We ran HISS+SOC on a substitutional W impurity at the Mo site (site 1 of 2) in monoclinic ZnMo$_2$O$_7$ in P2$_1$ (12.5% W substitution) (remark: doubtful: differences from other cells or methods may come from unequal k-meshes, smearings or other settings) and found that its computed largest gap near E$_F$ is 6.171 eV and its computed gap between the highest occupied and lowest unoccupied levels is 6.171 eV.